DFT results

## alpha-quartz silicon(IV) oxide (P3221, #154)
MACE-MPA-0 (machine-learned potential) results
energy relative to the Fddd phase: -7.77 meV/atom